Calculated properties

[r2SCAN] Ruddlesden–Popper K2SrTa2O7: lowest optical phonon at the zone centre (negative if imaginary) = 67.62 cm⁻¹, mean electronic relative permittivity = 3.836, long-wavelength refractive index (mean over directions) = 1.959, birefringence (extraordinary less ordinary index) = -0.111
[HSE06] tantalum digermanide (TaGe2) (space group P6422), on the lattice of TaSi2: lowest optical phonon at the zone centre (negative if imaginary) = 87.56 cm⁻¹
[HSE06] iron palladium (FePd) (space group I41/amd), +1% biaxial strain in the (001) plane: lowest optical phonon at the zone centre (negative if imaginary) = -213.6 cm⁻¹
[r2SCAN] silver metaantimonate (AgSbO3) (space group C2/m): lowest optical phonon at the zone centre (negative if imaginary) = 63.04 cm⁻¹, mean lattice thermal conductivity at 300 K = 2.927 W/(m K), mean lattice thermal conductivity at 300 K with a single isotope of each element = 2.933 W/(m K)
[WC] CaNiC (space group P42/mmc): lowest optical phonon at the zone centre (negative if imaginary) = 89.32 cm⁻¹
[PET-OMAD-S+D3(BJ) (machine-learned potential)] SiBiTe3 (space group P-31m): lowest optical phonon at the zone centre (negative if imaginary) = 20.15 cm⁻¹
[PBEsol] CdPbO3 (space group R-3), on the lattice of CdSnO3: lowest optical phonon at the zone centre (negative if imaginary) = 88.01 cm⁻¹
[PBEsol] Mn5Al2 (space group C2/m), at 6 GPa: lowest optical phonon at the zone centre (negative if imaginary) = 203.7 cm⁻¹
[r2SCAN+D3(BJ)] HfZrSe2Te2 (space group P-3m1), +0.5% biaxial strain in the (0001) plane: lowest optical phonon at the zone centre (negative if imaginary) = 21.40 cm⁻¹
[r2SCAN+D3(BJ)] SnPtS2Se2 (space group C2/m), +1.6% uniaxial strain along [001], other dimensions held: lowest optical phonon at the zone centre (negative if imaginary) = 87.53 cm⁻¹
[PBEsol] Nb2Pt (space group I4/mcm), at 6 GPa: lowest optical phonon at the zone centre (negative if imaginary) = 88.62 cm⁻¹
[r2SCAN] Hg3SnS2Te2 (space group P3m1), at 6 GPa: lowest optical phonon at the zone centre (negative if imaginary) = -34.03 cm⁻¹
[EAM (force field)] PdCu2 (space group C2/m), at 8 GPa: lowest optical phonon at the zone centre (negative if imaginary) = 115.2 cm⁻¹
[PBEsol] Nb3VP4 (space group P3m1), on the lattice of Hf3VP4: lowest optical phonon at the zone centre (negative if imaginary) = 104.1 cm⁻¹
[PBEsol] HfGa2 (space group Cmcm): lowest optical phonon at the zone centre (negative if imaginary) = 73.76 cm⁻¹
[PBEsol] In3Ga2AsSb4 (space group R3m), -2.25% uniaxial strain along [0001], other dimensions held: lowest optical phonon at the zone centre (negative if imaginary) = 24.52 cm⁻¹
[HSE06] BaSrCuGa (space group R3m): lowest optical phonon at the zone centre (negative if imaginary) = 59.00 cm⁻¹
[r2SCAN] HfAuCu4 (space group F-43m): lowest optical phonon at the zone centre (negative if imaginary) = 102.1 cm⁻¹
[PBEsol] D022 VPt3, +1.5% uniaxial strain along [110], other dimensions held: lowest optical phonon at the zone centre (negative if imaginary) = 111.2 cm⁻¹
[r2SCAN] LaY2In3 (space group P4/mmm): lowest optical phonon at the zone centre (negative if imaginary) = 66.55 cm⁻¹
[WC] K2SeCl4 (space group I4/mmm): lowest optical phonon at the zone centre (negative if imaginary) = 50.06 cm⁻¹
[PET-OMat-S+D3(BJ) (machine-learned potential)] In4AlSb5 (space group I-4m2), +0.75% shear strain between [110] and [001]: lowest optical phonon at the zone centre (negative if imaginary) = 28.09 cm⁻¹
[r2SCAN] Ga3AlN2P2 (space group P3m1) (remark: doubtful: differences from other cells or methods may come from unequal k-meshes, smearings or other settings): lowest optical phonon at the zone centre (negative if imaginary) = 69.57 cm⁻¹
[AM05] AuCd-type MoPt: lowest optical phonon at the zone centre (negative if imaginary) = 98.80 cm⁻¹